Computed values

Calculations on BeO (F-43m) with DFT (r2SCAN) yield an enthalpy of formation of -3.0 eV per atom. In the lab, BeO (P63mc) shows a formation enthalpy of -599 kJ/mol (298 K).